Calculated properties

When intermetallic Ti6W3Ni2Pd (space group Immm, no. 71) is calculated with LDA (remark: doubtful: it includes the strain energy of another functional's geometry), the ΔHf is -0.23 eV per atom.
We ran HSE06 on intermetallic Ti6AgGa (space group P-6m2, no. 187) (remark: doubtful: it includes the strain energy of another functional's geometry) and found that its ΔHf is -0.05 eV per atom.
We ran LDA+SOC on LiRhSe2 (space group P-3m1) and found that its hole effective mass (harmonic mean over directions) is 0.814 m_e.
We ran TASK on full-Heusler TaFe2Al (space group Fm-3m) and found that its calculated bandgap is 0.66 eV.
When Mg2HgZnSe4 (space group P-4m2) is calculated with BEEF-vdW, the lowest Γ-point phonon frequency excluding acoustic modes (imaginary reported as negative) is 15.50 cm-1.
We ran HSE06 on intermetallic Ir2PtCuAl4 (space group C222, no. 21) and found that its calculated bandgap is 0.00 eV.
We ran PET-MAD-S 1.6 (machine-learned potential) on B3 MgSe and found that its atomic volume is 26.4 A^3/atom.
When W2RuAg (space group Cmmm) is calculated with r2SCAN, the density of states within about 0.2 eV of the Fermi energy is 0.597 states/eV per atom, the Drude ħω_p (rms average over x, y and z) is 5.823 eV and the product of resistivity and electron mean free path, averaged over directions is 9.408 10⁻¹⁶ Ω m².